We ran DFT (PBEsol) on Li2MgTiO4(100) surface (I-4m2, no. 119) (4.0 Å thick film) and found that its ionization energy is 5.76 eV.
We ran HSE06 hybrid DFT on TiSi4C5 (Cm) and found that its theoretical largest energy gap near the Fermi level is 2.252 eV and its theoretical ε(lowest unoccupied) − ε(highest occupied) is 2.252 eV.